First-principles data

Na₂S₄SiZn in Pna2₁ | HSEsol | calculated smallest valence-to-conduction band separation at the same k-point 4.12 eV | mass density 2.62 g/cm3
Mg2AlCr3O8 in R-3m | r2SCAN meta-GGA | calculated smallest valence-to-conduction band separation at the same k-point 2.94 eV
Cs₂HgPbTe₄ in I4̄2m | HSE06 hybrid DFT | calculated smallest valence-to-conduction band separation at the same k-point 1.14 eV
LiN₂Ta in R3̄m | HSE06 hybrid DFT | calculated smallest valence-to-conduction band separation at the same k-point 2.97 eV
Ag₂LiO₂ in P2/m | r2SCAN meta-GGA | calculated smallest valence-to-conduction band separation at the same k-point 0.70 eV
Cl₆Li₃Sc in C2 | HSE06 hybrid DFT | calculated smallest valence-to-conduction band separation at the same k-point 5.52 eV
BiBrO₄Sc₄ in Imma | HSE06 hybrid DFT | calculated smallest valence-to-conduction band separation at the same k-point 1.19 eV
CsNaSSeSn in Pnma | HSE06 hybrid DFT | calculated smallest valence-to-conduction band separation at the same k-point 1.11 eV
KFeH3 in P63/mmc, no spin | DFT (PBE) | calculated smallest valence-to-conduction band separation at the same k-point 0.44 eV
AgB₄S₈Y in C2 | HSE06 hybrid DFT | calculated smallest valence-to-conduction band separation at the same k-point 3.15 eV
C8N4S6 in P-1 | r²SCAN+D4 | calculated smallest valence-to-conduction band separation at the same k-point 0.92 eV
NaSm(CO3)2 in Pmc21 | PBE0 (remark: 4f levels left out) | calculated smallest valence-to-conduction band separation at the same k-point 7.53 eV
LiBaSb in P63/mmc | HSEsol | calculated smallest valence-to-conduction band separation at the same k-point 1.35 eV | mass density 4.76 g/cm3 | energy relative to competing phases -68 meV atom⁻¹
Be2AlF7 in I4/mmm | r2SCAN meta-GGA | calculated smallest valence-to-conduction band separation at the same k-point 8.64 eV
CsFHfO₂ in Pmma | HSE06 hybrid DFT | calculated smallest valence-to-conduction band separation at the same k-point 5.33 eV
KS₅Ta in C222₁ | HSE06 hybrid DFT | calculated smallest valence-to-conduction band separation at the same k-point 1.14 eV